Simulation summary

3C-silicon carbide, Ca_Si, q = +1, 3 unpaired spins, without phonon-carrier scattering; PBEsol (partly with r2SCAN force constants) + T-matrix and Boltzmann transport (remark: the same calculation in r2SCAN missed its lab check on dopants that give free carriers; the defect's scattering is probably a little low; leaves out scattering by the defect's spin or reorientation; may not be converged in the phonon mesh; from a small supercell, whose images affect the defect strongly); lattice thermal conductivity at 300 K (1e17 defects/cm³) 478 W/(m K); lattice thermal conductivity at 300 K (1e18 defects/cm³) 450 W/(m K); lattice thermal conductivity at 300 K (1e19 defects/cm³) 354 W/(m K); lattice thermal conductivity at 300 K (1e20 defects/cm³) 177 W/(m K)
beta-silicon nitride (P63/m), Na_Si, charge state -3, free-carrier scattering neglected, directionally averaged; HSE06 (partly with r2SCAN force constants) + T-matrix and Boltzmann transport (remark: the same calculation in r2SCAN missed its lab check on dopants that give free carriers; the defect's scattering is probably a little low; this method makes the pure crystal's conductivity far too high); lattice thermal conductivity at 300 K (1e17 defects/cm³) 203 W/(m K); lattice thermal conductivity at 300 K (1e18 defects/cm³) 195 W/(m K); lattice thermal conductivity at 300 K (1e19 defects/cm³) 147 W/(m K); lattice thermal conductivity at 300 K (1e20 defects/cm³) 65.1 W/(m K)
diamond (carbon), Mn_i, q = +1, without phonon-carrier scattering; HSE06 (partly with r2SCAN force constants) + T-matrix and Boltzmann transport (remark: the same calculation in r2SCAN missed its lab check on dopants that give free carriers; rough, as it's largely extrapolated to long waves; from a small supercell, whose images affect the defect strongly); lattice thermal conductivity at 300 K (1e21 defects/cm³) 95.3 W/(m K)
α-Al2O3 (R-3c), P on Al's site, charge -2, P relaxed off the site, no free-carrier scattering, 1e20 defects/cm³; PBEsol (partly with r2SCAN force constants) + T-matrix and Boltzmann transport (remark: the same calculation in r2SCAN missed its lab check on dopants that give free carriers; the defect's scattering is probably a little low); lattice thermal conductivity at 300 K (perpendicular to c) 25.6 W/(m K); lattice thermal conductivity at 300 K (along c) 25.4 W/(m K)
boron nitride (F-43m), Cu_i, q = -1, without phonon-carrier scattering; r2SCAN + T-matrix and Boltzmann transport (remark: this method missed its lab check on dopants that give free carriers; the defect's scattering is probably a little low); lattice thermal conductivity at 300 K (1e17 defects/cm³) 809 W/(m K); lattice thermal conductivity at 300 K (1e18 defects/cm³) 766 W/(m K); lattice thermal conductivity at 300 K (1e19 defects/cm³) 574 W/(m K); lattice thermal conductivity at 300 K (1e20 defects/cm³) 247 W/(m K)
indium gallium zinc oxide (R3m), Co_In, ordered model, charge q = 0, n_def = 1×10²⁰ cm⁻³; HSE06 (partly with r2SCAN force constants) + T-matrix and Boltzmann transport (remark: the same calculation in r2SCAN missed its lab check; the real, disordered material conducts heat much less well); lattice thermal conductivity at 300 K (perpendicular to c) 26.1 W/(m K); lattice thermal conductivity at 300 K (along c) 18.8 W/(m K)
corundum-type gallium oxide, P_Ga, neutral defects, 1 × 10²⁰ cm⁻³, directionally averaged; PBEsol (partly with r2SCAN force constants) + T-matrix and Boltzmann transport (remark: the same calculation in r2SCAN missed its lab check); lattice thermal conductivity at 300 K (free paths limited by boundaries to 20 nm) 5.19 W/(m K); lattice thermal conductivity at 300 K (free paths limited by boundaries to 100 nm) 7.75 W/(m K); lattice thermal conductivity at 300 K (free paths limited by boundaries to 1000 nm) 11.2 W/(m K)
wurtzite AlN (P63mc), Sn on Al's site, charge +1, no free-carrier scattering, 1e20 defects/cm³, averaged over directions; r2SCAN + T-matrix and Boltzmann transport (remark: this method missed its lab check on dopants that give free carriers; the defect's scattering is probably a little low); lattice thermal conductivity at 300 K (free paths limited by boundaries to 20 nm) 29.5 W/(m K); lattice thermal conductivity at 300 K (free paths limited by boundaries to 100 nm) 60.5 W/(m K); lattice thermal conductivity at 300 K (free paths limited by boundaries to 1000 nm) 92.5 W/(m K)
zinc-blende GaP (F-43m), Al on Ga's site, neutral, 1e20 defects/cm³; HSE06 (partly with r2SCAN force constants) + T-matrix and Boltzmann transport (remark: the same calculation in r2SCAN missed its lab check); lattice thermal conductivity at 300 K (with only the defect's mass change) 84.1 W/(m K); lattice thermal conductivity at 300 K (with only the defect's force-constant change) 112 W/(m K)
silicon, Y_Si, 1×10²⁰ cm⁻³ defects in the -1 charge state, Y displaced from the lattice site on relaxation, without phonon–carrier scattering; r2SCAN + T-matrix and Boltzmann transport (remark: this method missed its lab check on dopants that give free carriers; rough, as an atom is too loosely held to be harmonic); lattice thermal conductivity at 300 K (free paths limited by boundaries to 20 nm) 11.0 W/(m K); lattice thermal conductivity at 300 K (free paths limited by boundaries to 100 nm) 18.2 W/(m K); lattice thermal conductivity at 300 K (free paths limited by boundaries to 1000 nm) 24.9 W/(m K)
gallium nitride, Br_N, q = +2, defect density 1×10²⁰ cm⁻³, without phonon-carrier scattering, orientational average; r2SCAN + T-matrix and Boltzmann transport (remark: this method missed its lab check on dopants that give free carriers; the defect's scattering is probably a little low); lattice thermal conductivity at 300 K (free paths limited by boundaries to 20 nm) 14.6 W/(m K); lattice thermal conductivity at 300 K (free paths limited by boundaries to 100 nm) 28.7 W/(m K); lattice thermal conductivity at 300 K (free paths limited by boundaries to 1000 nm) 51.1 W/(m K)
zinc-blende GeSi, Sn_Si, ordered host, defect in charge state 0; r2SCAN + T-matrix and Boltzmann transport (remark: this method missed its lab check; the real, disordered material conducts heat much less well); lattice thermal conductivity at 300 K (1e17 defects/cm³) 127 W/(m K); lattice thermal conductivity at 300 K (1e18 defects/cm³) 121 W/(m K); lattice thermal conductivity at 300 K (1e19 defects/cm³) 96.1 W/(m K); lattice thermal conductivity at 300 K (1e20 defects/cm³) 52.1 W/(m K); lattice thermal conductivity at 300 K (1e21 defects/cm³) 20.2 W/(m K)
aluminum antimonide, Ni_i, neutral charge state, defect density 1×10²⁰ cm⁻³; HSE06 (partly with r2SCAN force constants) + T-matrix and Boltzmann transport (remark: the same calculation in r2SCAN missed its lab check); lattice thermal conductivity at 300 K (free paths limited by boundaries to 20 nm) 4.77 W/(m K); lattice thermal conductivity at 300 K (free paths limited by boundaries to 100 nm) 10.0 W/(m K); lattice thermal conductivity at 300 K (free paths limited by boundaries to 1000 nm) 19.3 W/(m K)
cubic boron arsenide (F-43m), Hf_B, 1×10²⁰ cm⁻³ defects in the +1 charge state, Hf displaced from the lattice site on relaxation, without phonon–carrier scattering; PBEsol (partly with r2SCAN force constants) + T-matrix and Boltzmann transport (remark: the same calculation in r2SCAN missed its lab check on dopants that give free carriers; from a small supercell, whose images affect the defect strongly); lattice thermal conductivity at 300 K (with only the defect's mass change) 121 W/(m K); lattice thermal conductivity at 300 K (with only the defect's force-constant change) 112 W/(m K)
cubic indium oxide, Ti_In, In site with C2 symmetry, charge state +1, free-carrier scattering neglected, defect concentration 1 × 10²⁰ cm⁻³; PBEsol (partly with r2SCAN force constants) + T-matrix and Boltzmann transport (remark: the same calculation in r2SCAN missed its lab check on dopants that give free carriers; the defect's scattering is probably a little low); lattice thermal conductivity at 300 K (free paths limited by boundaries to 20 nm) 3.41 W/(m K); lattice thermal conductivity at 300 K (free paths limited by boundaries to 100 nm) 5.69 W/(m K); lattice thermal conductivity at 300 K (free paths limited by boundaries to 1000 nm) 9.58 W/(m K)
zinc-blende GaAs (F-43m), interstitial Mg, charge +2, no free-carrier scattering; HSE06 (partly with r2SCAN force constants) + T-matrix and Boltzmann transport (remark: the same calculation in r2SCAN missed its lab check on dopants that give free carriers; the defect's scattering is probably a little low); lattice thermal conductivity at 300 K (1e17 defects/cm³) 46.2 W/(m K); lattice thermal conductivity at 300 K (1e18 defects/cm³) 45.9 W/(m K); lattice thermal conductivity at 300 K (1e19 defects/cm³) 43.6 W/(m K); lattice thermal conductivity at 300 K (1e20 defects/cm³) 32.2 W/(m K); lattice thermal conductivity at 300 K (1e21 defects/cm³) 16.6 W/(m K)